[DFT (PBE)] Al1 Ga3 P1 Sb3 (Cm, No. 8), under +2.4% shear between [100] and [010]: energy difference ΔE with respect to the unstrained lattice = 1.280 meV atom⁻¹, σ_shear = 0.619 GPa
[DFT-LDA] BaTiO3 (Amm2), +3% biaxial strain in the (001) plane, other dimensions held: energy difference ΔE with respect to the unstrained lattice = 25.47 meV atom⁻¹, average in-plane normal stress (+ tensile, − compressive) = 10.51 GPa
[DFT (PBEsol)] Ge3 Si4 Sn5 (P3m1, No. 156), uniaxial strain ε = -4.5% along [1-100] (remark: doubtful): energy difference ΔE with respect to the unstrained lattice = 12.76 meV atom⁻¹
[PET-OMAD-S (machine-learned potential)] SiO2 (I4/mmm), -1% uniaxial strain along [100]: energy difference ΔE with respect to the unstrained lattice = -0.003 meV atom⁻¹, uniaxial stress σ (positive in tension) = -0.007 GPa
[MACE-MPA-0 (machine-learned potential)] Sc6InN7 (R-3m), -3% biaxial strain in the (0001) plane: energy difference ΔE with respect to the unstrained lattice = 32.83 meV atom⁻¹, average in-plane normal stress (+ tensile, − compressive) = -15.81 GPa
[MACE-MPA-0 (machine-learned potential)] ScInAl2N4 (I-4), +1% biaxial strain in the (001) plane: energy difference ΔE with respect to the unstrained lattice = 1.136 meV atom⁻¹, average in-plane normal stress (+ tensile, − compressive) = 1.389 GPa
[r2SCAN+rVV10] Pb3 Si5 (Pmm2, No. 25), under biaxial strain of +2% in the (001) plane (remark: doubtful): energy difference ΔE with respect to the unstrained lattice = 5.295 meV atom⁻¹
[PET-OMat-S (machine-learned potential)] Al1 N1 W2 (P6_3/mmc, No. 194), -3% (11-20) biaxial strain, out-of-plane dimension fixed: energy difference ΔE with respect to the unstrained lattice = 43.33 meV atom⁻¹, average in-plane normal stress (+ tensile, − compressive) = -19.44 GPa